First-principles data

hexagonal Zr-Be compound ZrBe2 [#191], dilute Si impurity / r²SCAN (remark: it replaces Be) / enthalpy of solution at saturation 0.09 eV / volume change 2.2 Å³ per solute atom / strongest solute–vacancy binding energy among neighboring sites -0.07 eV
Ta2GaC MAX phase [#194], dilute La impurity / r²SCAN (remark: it replaces Ta) / enthalpy of solution at saturation 3.95 eV / volume change 15.5 Å³ per solute atom
L10 FePd [#123], dilute Al impurity / r²SCAN (remark: it replaces Fe) / enthalpy of solution at saturation 0.38 eV / volume change 1.7 Å³ per solute atom
Hf3Al3C5 [P63/mmc], dilute Ag solute / r²SCAN (remark: it replaces Al) / enthalpy of solution at saturation 2.73 eV / volume change 6.3 Å³ per solute atom
tetragonal ScSbSe [#129], dilute Si impurity / r²SCAN (remark: it replaces Se) / enthalpy of solution at saturation 0.63 eV / volume change -0.3 Å³ per solute atom
hexagonal cobalt tantalum sulfide (Co2Ta9S6) [#189], dilute Hf impurity / r²SCAN (remark: it replaces Ta) / enthalpy of solution at saturation 0.49 eV / volume change 3.8 Å³ per solute atom
MoP [P-6m2], dilute Sn solute / r²SCAN (remark: it replaces P) / enthalpy of solution at saturation 1.84 eV / volume change 10.2 Å³ per solute atom
hexagonal ZrP [P63/mmc], dilute As solute / r²SCAN (remark: it replaces P) / enthalpy of solution at saturation 0.04 eV / volume change 3.0 Å³ per solute atom
Mo3S4 [R-3], dilute Sn solute / r²SCAN (remark: it replaces S) / enthalpy of solution at saturation 0.77 eV / volume change 2.4 Å³ per solute atom
Ti3P-type Nb3Si [P42/n], dilute Sb solute / r²SCAN (remark: it replaces Si) / enthalpy of solution at saturation 1.02 eV / volume change 9.6 Å³ per solute atom
tetragonal WSi2, dilute Ca impurity / r²SCAN (remark: it replaces W) / enthalpy of solution at saturation 4.28 eV / volume change 11.7 Å³ per solute atom
C40 NbGe2, dilute As impurity / r²SCAN (remark: it replaces Ge) / enthalpy of solution at saturation 0.56 eV / volume change 0.5 Å³ per solute atom
monoclinic Y-Ru compound Y5Ru2 [#15], dilute Ca impurity / r²SCAN (remark: it replaces Y) / enthalpy of solution at saturation 0.30 eV / volume change 1.8 Å³ per solute atom
FeSi-type MnSi, dilute C at the Si position (C_Si) / r²SCAN / enthalpy of solution at saturation 3.45 eV / volume change -5.7 Å³ per solute atom / solute magnetic moment -0.3 Bohr magnetons
Cu3Ti-type Cu3Sn, dilute Nb impurity / r²SCAN (remark: it replaces Cu) / enthalpy of solution at saturation 1.25 eV / volume change 9.1 Å³ per solute atom
hexagonal chromium arsenide (Cr2As) [#189], dilute Sn impurity / r²SCAN (remark: it replaces As) / enthalpy of solution at saturation 0.89 eV / volume change 13.3 Å³ per solute atom
L12 Cu3Ag [Pm-3m], dilute Ca solute / r²SCAN (remark: it replaces Cu) / enthalpy of solution at saturation 1.52 eV / volume change 15.2 Å³ per solute atom
hexagonal YSi2, dilute Sb impurity / r²SCAN (remark: it replaces Si) / enthalpy of solution at saturation 1.95 eV / volume change 22.0 Å³ per solute atom / strongest solute–vacancy binding energy among neighboring sites 1.01 eV
orthorhombic Mn-Al compound MnAl6 [#63], dilute Cu impurity / r²SCAN (remark: it replaces Al) / enthalpy of solution at saturation 0.49 eV / volume change -1.8 Å³ per solute atom
hexagonal Ni3N, dilute Al impurity / r²SCAN (remark: it replaces Ni) / enthalpy of solution at saturation 2.38 eV / volume change 2.6 Å³ per solute atom
cubic Zr-Cu-Ag compound ZrCu4Ag [#216], dilute Ru impurity / r²SCAN (remark: it replaces Ag) / enthalpy of solution at saturation 0.12 eV / volume change -3.0 Å³ per solute atom
ZrTiN2 [P4/mmm], dilute Sr solute / r²SCAN (remark: it replaces Ti) / enthalpy of solution at saturation 1.06 eV / volume change 11.4 Å³ per solute atom
monoclinic Ti4Ge3Si [#11], dilute As impurity / r²SCAN (remark: it replaces Ge) / enthalpy of solution at saturation 0.65 eV / volume change 0.2 Å³ per solute atom
tetragonal Co-Cu-Al compound CoCu2Al7 [#128], dilute Sn impurity / r²SCAN (remark: it replaces Al) / enthalpy of solution at saturation 0.86 eV / volume change 7.4 Å³ per solute atom